1. intermetallic Sc₄PtAu₂Ga (R3̄m): PBEsol (remark: without LO-TO splitting) highest Γ-point phonon frequency 235 cm-1
2. LiAgSc₂Se₄ (lithium silver scandium selenide) (I4̄): HISS (remark: without LO-TO splitting) highest Γ-point phonon frequency 312 cm-1
3. intermetallic Mn₄Co₃Fe (P4/mmm): r2SCAN (remark: doubtful; without LO-TO splitting) highest Γ-point phonon frequency 313 cm-1
4. intermetallic Zn₅Cu (P4/mmm): PBEsol (remark: without LO-TO splitting) highest Γ-point phonon frequency 203 cm-1